First-principles data

Q: What does r²SCAN give for Mn3ZnC (space group Pm-3m)?
A: The plasma energy is 3.88 eV, the √⟨v_F²⟩ is 4.39 ×10⁵ m/s, the resistivity–mean free path product (ρλ) is 15.3 ×10⁻¹⁶ Ω m² and the transport spin polarization P_t is 38 %.

Q: What does r²SCAN give for intermetallic FePd₅Au₂ (space group I4/mmm)?
A: The plasma energy is 5.05 eV, the √⟨v_F²⟩ is 4.64 ×10⁵ m/s, the resistivity–mean free path product (ρλ) is 11.9 ×10⁻¹⁶ Ω m², the lowest free-carrier plasma energy is 4.81 eV, the highest plasma frequency ω_p in any direction is 5.17 eV and the resistivity–mean free path product along the best axis is 11.8 ×10⁻¹⁶ Ω m².

Q: What does r²SCAN give for intermetallic NiRh₃Zn₄ (space group P4/mmm)?
A: The plasma energy is 5.69 eV, the √⟨v_F²⟩ is 6.16 ×10⁵ m/s, the resistivity–mean free path product (ρλ) is 9.90 ×10⁻¹⁶ Ω m², the lowest free-carrier plasma energy is 4.60 eV, the highest plasma frequency ω_p in any direction is 6.17 eV and the resistivity–mean free path product along the best axis is 8.29 ×10⁻¹⁶ Ω m².

Task: estimate the r²SCAN result for Ti₅Nb₅P₆ (titanium niobium phosphide) (space group Amm2).
Answer: plasma energy 2.02 eV, √⟨v_F²⟩ 2.03 ×10⁵ m/s, resistivity–mean free path product (ρλ) 26.9 ×10⁻¹⁶ Ω m², lowest free-carrier plasma energy 1.87 eV, highest plasma frequency ω_p in any direction 2.24 eV and resistivity–mean free path product along the best axis 23.3 ×10⁻¹⁶ Ω m²

Q: What does r²SCAN give for intermetallic CaPdPtIn₅ (space group Imm2)?
A: The plasma energy is 4.77 eV, the √⟨v_F²⟩ is 8.31 ×10⁵ m/s, the resistivity–mean free path product (ρλ) is 18.9 ×10⁻¹⁶ Ω m², the lowest free-carrier plasma energy is 4.44 eV, the highest plasma frequency ω_p in any direction is 5.27 eV and the resistivity–mean free path product along the best axis is 15.5 ×10⁻¹⁶ Ω m².

Q: What does r²SCAN give for intermetallic ZrVSn (space group I4/mmm)?
A: The plasma energy is 3.05 eV, the √⟨v_F²⟩ is 4.50 ×10⁵ m/s, the resistivity–mean free path product (ρλ) is 24.7 ×10⁻¹⁶ Ω m², the lowest free-carrier plasma energy is 1.41 eV, the highest plasma frequency ω_p in any direction is 3.60 eV and the resistivity–mean free path product along the best axis is 18.1 ×10⁻¹⁶ Ω m².

Task: estimate the r²SCAN result for intermetallic Ca₃Pd₄Ga₂ (space group C2/m).
Answer: plasma energy 4.64 eV, √⟨v_F²⟩ 6.27 ×10⁵ m/s, resistivity–mean free path product (ρλ) 15.5 ×10⁻¹⁶ Ω m², lowest free-carrier plasma energy 2.80 eV, highest plasma frequency ω_p in any direction 6.46 eV and resistivity–mean free path product along the best axis 8.90 ×10⁻¹⁶ Ω m²

Task: estimate the r²SCAN result for intermetallic Mg₂Pd₃Ag₂ (space group R3̄m).
Answer: plasma energy 5.58 eV, √⟨v_F²⟩ 8.58 ×10⁵ m/s, resistivity–mean free path product (ρλ) 14.8 ×10⁻¹⁶ Ω m², lowest free-carrier plasma energy 5.41 eV, highest plasma frequency ω_p in any direction 5.90 eV and resistivity–mean free path product along the best axis 13.8 ×10⁻¹⁶ Ω m²

Task: estimate the r²SCAN result for intermetallic LaIr₂Zn₄ (space group P4₂/mnm).
Answer: plasma energy 4.52 eV, √⟨v_F²⟩ 6.34 ×10⁵ m/s, resistivity–mean free path product (ρλ) 16.4 ×10⁻¹⁶ Ω m², lowest free-carrier plasma energy 4.11 eV, highest plasma frequency ω_p in any direction 5.25 eV and resistivity–mean free path product along the best axis 12.3 ×10⁻¹⁶ Ω m²

Q: What does r²SCAN give for Rh₃PtGe₄ (rhodium platinum germanide) (space group Pm)?
A: The plasma energy is 3.61 eV, the √⟨v_F²⟩ is 5.17 ×10⁵ m/s, the resistivity–mean free path product (ρλ) is 21.8 ×10⁻¹⁶ Ω m², the lowest free-carrier plasma energy is 1.78 eV, the highest plasma frequency ω_p in any direction is 5.36 eV and the resistivity–mean free path product along the best axis is 10.8 ×10⁻¹⁶ Ω m².

Q: What does r²SCAN give for NdPdGe₂ (neodymium palladium germanide) (space group Cmcm)?
A: The plasma energy is 4.54 eV, the √⟨v_F²⟩ is 6.99 ×10⁵ m/s, the resistivity–mean free path product (ρλ) is 17.5 ×10⁻¹⁶ Ω m², the lowest free-carrier plasma energy is 3.32 eV, the highest plasma frequency ω_p in any direction is 5.14 eV and the resistivity–mean free path product along the best axis is 14.2 ×10⁻¹⁶ Ω m².

Task: estimate the r²SCAN result for intermetallic LaPd₂Cu (space group R3̄m).
Answer: plasma energy 4.60 eV, √⟨v_F²⟩ 6.10 ×10⁵ m/s, resistivity–mean free path product (ρλ) 14.8 ×10⁻¹⁶ Ω m², lowest free-carrier plasma energy 3.53 eV, highest plasma frequency ω_p in any direction 5.05 eV and resistivity–mean free path product along the best axis 12.6 ×10⁻¹⁶ Ω m²